{"formula": "Li₂NiS₄Ti", "sg": "P2/m, no. 10", "case": "-2% uniaxial strain along [001]", "xc": "DFT (PBEsol)", "average volume per atom [Å³/atom]": 15}
{"formula": "CdFeNb2O7", "sg": "Ima2", "xc": "r2SCAN meta-GGA", "calculated E_g sampled on the k-grid (possibly larger than the full-zone gap, set to 0 when less than 0.1 eV) [eV]": 0.22}
{"formula": "CoGeMn", "sg": "P6₃/mmc, no. 194", "xc": "r2SCAN meta-GGA", "remark": "doubtful: it includes the strain energy of another functional's geometry", "formation energy from the elements [eV per atom]": -0.2}
{"formula": "ordered Si₀.₅Ge₀.₃₇₅Sn₀.₁₂₅", "sg": "Pm, no. 6", "case": "-0.75% biaxial strain in the (100) plane", "xc": "HSEsol", "calculated band gap [eV]": 0.2}